First-principles data

Q: What does HSE06 ΔSCF on r2SCAN+rVV10 geometries give for a surface Zn atom (bonded to 3 O, and to O of the adsorbate; 1.1 Å below the adsorbate-free surface's top heavy atom; one of 2 alike) beside the adsorbed product of the step OH* + AcOH → OAc* + H2O on hydroxylated (0001) surface of wurtzite ZnO with 5.6 bridging OH groups per nm² (areal coverage of 0.92 per square nanometer) (remark: the slab has an unscreened polarization field; the slab's own field lowers the top's lines by roughly 0.2 eV against the substrate's; its calibration, in a metal, may not carry over; the product may have lower forms)?
A: The binding energy E$_{b}$ of the zinc 2p3/2 level with respect to the vacuum level of the surface without adsorbates (calibrated to one measured line) is 1024.41 eV.